* As1 Ca2 Mg2 Sb3 Sr2 in Cm: SOGGA hole effective mass (harmonic mean over directions) 0.263 m0